{"formula": "Pt(111) with 0.9 Br/nm² on the terrace", "case": "etch step *Pt + *Br → PtBr(g) (the Pt is an adatom, and takes Br from the terrace), 1.07 nm² surface cell", "xc": "r²SCAN+rVV10", "remark": "not checked against measurements; another form of the site takes a further ligand with no barrier; its electronic state is in doubt; the saddle may be that of another motion", "activation barrier [eV]": 0.29, "reverse barrier (from the adsorbed products) [eV]": 0.60}
{"formula": "bixbyite In2O3", "sg": "Ia-3, No. 206", "case": "substitutional Co on the In site, charge-state-specific ground-state geometry", "xc": "HSE06", "remark": "the supercell may bias an open shell's anisotropy; not checked against measurements", "change in formation energy at a hydrostatic volume change of -1.5% (charge -1, Fermi level at the valence band top) [meV]": -56, "change in formation energy at a hydrostatic volume change of +1.5% (charge -1, Fermi level at the valence band top) [meV]": 49, "change in formation energy at -2% biaxial strain in the (001) plane in the most favourable orientation (charge -1, Fermi level at the valence band top) [meV]": -121, "change in formation energy at +2% biaxial strain in the (001) plane in the most favourable orientation (charge -1, Fermi level at the valence band top) [meV]": 23, "change in formation energy at -1% strain under uniaxial stress along [110] in the most favourable orientation (charge -1, Fermi level at the valence band top) [meV]": -21, "change in formation energy at +1% strain under uniaxial stress along [110] in the most favourable orientation (charge -1, Fermi level at the valence band top) [meV]": 7}
{"formula": "silicon nitride wet-etch step in which two HF molecules cleave the Si-N bond of the model cluster Si(NH2)2F-NHSiH3 in water", "case": "associative mechanism, 3 additional explicit waters, preformed etchant complex at 1 mol/L", "xc": "ωB97M-V/C-PCM//B3LYP-D4", "remark": "this method missed its lab check; probably overstates the barrier, as another protonated group would leave first; ωB97M-V's Si-N barriers are far below those from measured etch rates", "Gibbs energy barrier at 25 °C (largest rise from the reactants or any minimum reached first) [kJ/mol]": 46.8, "log10 of the Eyring rate per bond in s⁻¹ (25 °C, 1 mol/L of preassociated etchant)": 4.6}
{"formula": "a shorted capacitor of wurtzite AlN (0001) between VO2-ended SrVO3(001) electrodes", "case": "8 cation planes thick, cubic perovskite SrVO3 strained to fit the film, abrupt single-domain model", "xc": "r²SCAN+rVV10", "remark": "not checked against measurements; an electrode reconstructed", "out-of-plane polarization in the film's middle as a share of the bulk's [%]": 96}
{"formula": "amorphous Ga2O3 (a-Ga2O3)", "case": "Ga atom (neighbours O at 1.85, 1.85 and 1.86 Å; H at 1.57 Å; nearest metal Ga at 3.06 Å; 1.57 Å from the defect) at an O vacancy holding one H (charge +1; as H on metal; the missing O was bonded to 4 Ga; nearest metals Ga at 1.8 Å, Ga at 2.1 Å, Ga at 2.2 Å, Ga at 2.3 Å and Ga at 3.4 Å)", "xc": "r²SCAN", "remark": "not checked against measurements; a learned potential made the glass; without the cell's charged background, about 0.2 eV higher per unit of positive charge; with the core hole its sign may differ", "initial-state Ga 1s binding-energy shift (relative to its element's mean in the defect-free film) [eV]": 0.17, "initial-state Ga 1s binding-energy shift (relative to the same atom without the defect) [eV]": 0.14}
{"formula": "SiO2", "case": "recoiling O atom, α-quartz structure, bonded to 2 Si, 180-atom cell at 0 K, kicked along [0.45 0.55 -1 -0.62], 48° from pointing at a bonded neighbour, on a line that passes 0.6 Å from the O atom 4.5 Å ahead, one trajectory after a recoil of 22.6 eV", "xc": "r²SCAN", "remark": "not checked against measurements", "potential energy over the perfect crystal's (at the trajectory's highest frame) [eV]": 16.37}
{"formula": "Al(N(CH3)2)Br* → Al(N(CH3)2)* + Br* on Al-terminated Al3Ti(110)", "xc": "optB88-vdW//rev-vdW-DF2", "remark": "the same calculation in rev-vdW-DF2 missed its lab check; the top lies below the separated reactants or products", "activation barrier from the adsorbed reactant [eV]": 0.77}
{"formula": "surface reaction CH2NC_ads → CH2_ads + CN_ads at the Al/Rh-terminated (110) surface of RhAl", "xc": "r²SCAN+rVV10//rev-vdW-DF2", "remark": "not checked against measurements", "reaction energy (each species adsorbed separately) [eV]": -0.19}
{"formula": "clean W(110)", "case": "reaction HfCp(NMe2)3 → C11H22HfN3* + H* (by C-H scission; HfCp(NMe2)3 = (cyclopentadienyl)tris(dimethylamido)hafnium) at a full inhibitor layer of N,N-dimethylaniline (bound by PhNMe2 → C8H10N* + ½ H2; 2.0 per nm²), surface cell area 1.48 nm², p = 10 Pa", "xc": "transition-state theory on rev-vdW-DF2//r²SCAN+rVV10", "remark": "not checked against measurements; with estimated vibrations", "Arrhenius activation energy of the reaction from the adsorbed state (250 °C) [eV]": 1.49, "log10 of the rate constant of the reaction from the adsorbed state in s⁻¹ (250 °C)": -6.2, "log10 of the reaction probability per collision (250 °C)": -18.5}
{"formula": "wurtzite GaN with Lu on 8.33% of the cation sites", "case": "(0001) film at 0% biaxial strain, one quasi-random Ga44Lu4N48 cell, uniform polarization reversal through the layered hexagonal structure", "xc": "r²SCAN+rVV10", "remark": "not checked against measurements", "switching barrier [meV per formula unit]": 515.0, "energy of the reversed state relative to the start, with the dopants left in place [meV per formula unit]": 0.1, "spontaneous polarization (half the charge switched along c) [μC/cm²]": 128.7}
{"formula": "gaseous Ti(OMe)4(OH2)", "case": "name: aquatetramethoxotitanium", "xc": "binary-encounter-Bethe (BEB) theory on Hartree-Fock orbitals with an ωB97M-V threshold", "remark": "not checked against measurements; Hartree-Fock's electronic state may differ from DFT's", "total electron-impact ionization cross section at 70 eV [Å²]": 21.9, "total electron-impact ionization cross section at 100 eV [Å²]": 22.2, "total electron-impact ionization cross section at 200 eV [Å²]": 18.7, "total electron-impact ionization cross section at 500 eV [Å²]": 11.4, "total electron-impact ionization cross section at 1000 eV [Å²]": 7.06}
{"formula": "reaction CpH* → (Cp)* + H* on Si-terminated tetragonal MoSi2(112)", "xc": "harmonic transition-state theory on r²SCAN+rVV10//rev-vdW-DF2", "remark": "the same calculation in rev-vdW-DF2 missed its lab check on barriers", "log10 of the forward rate constant in s⁻¹ (200 °C)": 1.7, "log10 of the forward rate constant in s⁻¹ (300 °C)": 3.8, "log10 of the forward rate constant in s⁻¹ (400 °C)": 5.3, "log10 of the reaction probability per collision from the gas (300 °C)": 0.0}
{"formula": "gas-phase reaction MoOBr4 + NH3 → MoOBr3(NH2) + HBr", "xc": "ωB97M(2)//ωB97M-V", "remark": "not checked against measurements; the program warned about an electronic state; the barrier from the reactants' complex may be much higher", "activation enthalpy at 298 K (one step, from separated reactants) [kJ/mol]": 50.4}
{"formula": "clean Mo(110)", "case": "reaction Ru(tmm)(CO)3 → Ru(tmm)(CO)3* (between the inhibitors; Ru(tmm)(CO)3 = tricarbonyl(trimethylenemethane)ruthenium) at a full inhibitor layer of ethanol (bound by EtOH → C2H5O* + ½ H2; 5.9 per nm²), 1.54 nm² supercell", "xc": "rev-vdW-DF2//r²SCAN+rVV10", "remark": "not checked against measurements; the inhibitors move aside, over an unknown barrier; the top may be a constrained point on the way into the layer", "transition-state energy (relative to the separated reactants) [eV]": 1.24, "activation barrier (from the adsorbed state) [eV]": 1.60}
{"formula": "alpha-GaN", "case": "N antisite on the Ga site, charge state -1, total spin 1/2, point group approx. Cs", "xc": "r²SCAN on HSE06 geometries", "net spin on all the Ga atoms [electrons]": 0.09, "net spin on all the N atoms [electrons]": 0.91}
{"formula": "amorphous In-Ga-Zn oxide (In:Ga:Zn = 1:3:6)", "case": "Zn atom (bonded to 3 O; 3.34 Å from the defect) at an O vacancy holding one H (charge -1; as H on metal; the missing O was bonded to 1 Ga and 2 Zn; nearest metals Ga at 1.5 Å, Zn at 1.7 Å, Zn at 1.8 Å, Zn at 2.7 Å and Ga at 3.3 Å)", "xc": "r²SCAN", "remark": "not checked against measurements; a learned potential made the glass; metals trap two of the electrons, and in HSE06 such forms are almost never as stable as charge +1; without the cell's charged background, about 0.2 eV higher per unit of positive charge; with the core hole its sign may differ", "initial-state Zn 1s binding-energy shift (relative to its element's mean in the defect-free film) [eV]": 0.60, "initial-state Zn 1s binding-energy shift (relative to the same atom without the defect) [eV]": -0.06}
{"formula": "Si2W", "sg": "I4/mmm, No. 139", "case": "W-site Zr at a (110) planar stacking fault (SF), one half-crystal displaced by 1/4[1-11] relative to the other", "xc": "PBEsol on r²SCAN geometries", "remark": "not checked against measurements", "segregation energy (on the site nearest the fault plane, negative if bound) [eV]": -0.229, "segregation energy (on the lowest site near the fault, negative if bound) [eV]": -0.280}
{"formula": "AlMo3", "sg": "Pm-3n, No. 223", "case": "freestanding [111]-oriented nanowire, 0.42 nm in diameter,, 8 atoms per unit cell, composition Al2Mo6", "xc": "r²SCAN", "remark": "partly reconstructed from the ideal cut; magnetic here, unlike the bulk, perhaps spuriously; functionals differ widely on its moments; its moments gain little, and may vanish with more k-points", "density of states at the Fermi level (broadened, with the Fermi level inside its gap) [states/(eV atom)]": 0.206}
{"formula": "reaction Cu(hfac)(vtms)* + O* → Cu(CF3C(O)CC(CF3)O)(vtms)* + OH* on Cu(111)", "case": "hfac: hexafluoroacetylacetonate, vtms: vinyltrimethylsilane, SiC5H12", "xc": "r²SCAN+rVV10//rev-vdW-DF2", "remark": "this method puts whole depositions too far uphill", "reaction energy (each species adsorbed separately) [eV]": -0.35}
{"formula": "gas-phase ion-pair formation e⁻ + tmeda → (CH3)2NCH2CH2N(CH2)CH3⁺ + H⁻ + e⁻", "case": "parent molecule: tetramethylethylenediamine", "xc": "PBE0-D3(BJ)//ωB97X-D3(BJ)", "remark": "not checked against measurements", "thermochemical threshold energy at 0 K [eV]": 8.30}
{"formula": "gas-phase dissociative electron attachment e⁻ + GaMe2(NSi2H6) → GaMe2 + NSi2H6⁻", "xc": "B2GP-PLYP-D3(BJ)//ωB97X-D3(BJ)", "remark": "not checked against measurements", "thermochemical threshold energy at 0 K [eV]": 1.48}
{"formula": "beta-N4Si3", "case": "O–C defect pair (O_i–C_Si), charge -2, atom: C with 1 O at 1.23 Å and 2 N at 1.43 to 1.44 Å, part of the defect", "xc": "r²SCAN ΔSCF", "remark": "such values missed their lab check", "core-level C 1s binding-energy shift (relative to C on Si's site at charge 0) [eV]": -1.87, "initial-state part of the C 1s shift (relative to C on Si's site at charge 0) [eV]": -2.12, "final-state (screening) part of the C 1s shift (relative to C on Si's site at charge 0) [eV]": 0.25}
{"formula": "SiHOC(CH3)(CHC(CH3)(O))(a) fragmentation to acac(a) + SiH(a) on (011)-oriented IrSi with a terminating layer of Si (axes chosen so that b < a < c)", "case": "acac: acetylacetonate", "xc": "harmonic transition-state theory on rev-vdW-DF2", "remark": "this method missed its lab check on barriers; a much lower path may exist", "log10 of the forward rate constant in s⁻¹ (200 °C)": 0.8, "log10 of the forward rate constant in s⁻¹ (300 °C)": 3.2, "log10 of the forward rate constant in s⁻¹ (400 °C)": 4.9, "log10 of the backward rate constant in s⁻¹ (300 °C, per site at unit coverages)": 10.1}
{"formula": "gas-phase reaction Y(OtBu)3 → Y(OH)(OtBu)2 + Me2C=CH2", "xc": "PBE0-D3(BJ)", "remark": "not checked against measurements", "reaction enthalpy at 298 K [kJ/mol]": 71.7, "reaction entropy at 298 K and 1 bar [J/(mol K)]": 180}
{"formula": "SnCl4 adsorbed on bare Ge(100), with buckled dimers (p(2×2))", "case": "coverage 0.78 per nm², intact", "xc": "r²SCAN+rVV10", "remark": "partly dissociated, with a bond stretched by over 18%; the gap nearly closes, so it's sensitive to the cell and method; at best metastable, as a reacted form is lower in r2SCAN+rVV10", "shortest bond from adsorbate Cl to surface Ge [Å]": 2.31, "largest change in Sn-Cl bond length on adsorption [Å]": 0.557}
{"formula": "non-crystalline ZrF4", "case": "reaction ZrCl* + F* + SiCl4(g) → ZrCl2* + SiFCl3(g) at a top Zr atom (originally bonded to 6 F), 1.39 nm² surface cell", "xc": "RPBE//r²SCAN+rVV10", "remark": "not checked against measurements; a state may be metastable; one site of one small amorphous model", "reaction energy of the ligand's uptake [eV]": 0.19}
{"formula": "gaseous MoO2Cl(NEt2)", "case": "name: chloro(diethylamido)dioxomolybdenum", "xc": "PBE0-D3(BJ)//ωB97X-D3(BJ)", "remark": "not checked against measurements; the ion is at best metastable", "adiabatic ionization energy [eV]": 8.70}
{"formula": "ZrO2:Ge (Pca2₁, Ge on 6.25% of cation sites)", "case": "on a (001) polar-phase template at +1% epitaxial strain, in its own energetically favored orientation, one Zr30Ge2O64 quasirandom configuration", "xc": "HSE06 on r²SCAN+rVV10 geometries", "remark": "not checked against measurements", "computed band gap (counting any defect levels) [eV]": 5.46}
{"formula": "transition state for the insertion reaction SiH2I2 + SiCl2 → SiHCl2SiHI2 in the gas phase", "case": "reaction path with 2S+1 = 1", "xc": "ωB97X-D3(BJ)", "magnitude of the imaginary frequency [cm-1]": 276, "total Hirshfeld charge on the first reactant's atoms [e]": -0.01}
{"formula": "Ti_Al at the (211) twin boundary in θ-CuAl2", "case": "solute swapped for an Al atom 1.5 Å from the plane of the boundary, one per 0.74 nm² of boundary area", "xc": "r²SCAN", "remark": "not checked against measurements", "segregation energy from a substitutional site in bulk CuAl2 (negative if bound) [eV]": -0.29}
{"formula": "amorphous InGaZnO4 of low density (5.53 g/cm³)", "case": "Ga atom (bonded to 4 O at 1.84 to 1.90 Å), defect-free, quenched sample 3", "xc": "r²SCAN with semicore states", "remark": "such values missed their lab check; a learned potential made the glass", "quadrupole coupling C_Q of ⁷¹Ga [MHz]": -17.5}
{"formula": "Pca2_1 HfO2 (100) slab in vacuum (6 cation layers)", "case": "polar c axis, 1 O adsorbed as peroxide per 25 Å² cell on each surface", "xc": "r²SCAN+rVV10", "remark": "not checked against measurements", "polar displacement in the film's middle as a share of the bulk's (along the bulk's direction) [%]": 88, "polar displacement of the cations relative to the anions in the film's middle (in-plane magnitude) [Å]": 0.254, "polar displacement of the cations relative to the anions in the film's middle (out-of-plane magnitude) [Å]": 0.000}